First-principles data

Task: estimate the HSE result for Mg substituting for Sb (6-fold site) in Sb4Te3 in R-3m (1 in 16) (remark: doubtful: it includes the strain energy of another functional's geometry).
Answer: substitution energy -1.84 eV

Task: estimate the r2SCAN+rVV10+SOC result for a Sb atom occupying a Se lattice site (SbSe) in Co2NiSe4 in I4_1/amd, tetragonal (sublattice concentration 1/16) (remark: doubtful: it includes the strain energy of another functional's geometry).
Answer: substitution energy 0.96 eV

Q: What does optB88-vdW give for W substituting for Mo (4-fold site) in MoRuCoSi3 in R3m (1 in 6) (remark: doubtful: it includes the strain energy of another functional's geometry)?
A: The substitution energy is 0.23 eV.

Q: What does PET-OMat-S (machine-learned potential) give for Cr substituting for Mn in MnFeCo3Ni3 in Pmmm (1 in 4)?
A: The substitution energy is 0.13 eV.